Within HSE06, a film with its surfaces parallel to the (0001) planes of Ru3 Ta1 (~9 Å thick, outermost Ru replaced by Al) is found to have a work function of 4.4 eV.